gaseous AsOF2 (name: difluorooxoarsenic) was studied in ωB97M-V//ωB97X-D3(BJ) (remark: spin-contaminated), where its As 4s character of the vertically ionized orbital equals 29 %, its F 2p character of the vertically ionized orbital equals 27 %, its As 4p character of the vertically ionized orbital equals 25 %, its O 2p character of the vertically ionized orbital equals 15 % and its hole-orbital RMS radius (vertical ionisation) equals 1.6 Å.
A Ga atom (bonded to 4 O; 2.76 Å from the defect) at interstitial H (charge -1; as H on metal; nearest metals In at 1.8 Å, In at 1.9 Å, Zn at 2.6 Å, Ga at 2.8 Å and In at 3.4 Å) in low-density amorphous InGaZnO$_4$ (5.24 g/cm³) was studied in HSE06 on r²SCAN geometries (remark: such values missed their lab check; a learned potential made the glass; usually not the lowest form at this charge; includes a lasting rearrangement of the glass; the sign means little, as η is near 1), where its gallium-71 quadrupolar coupling C_Q equals 15.8 MHz.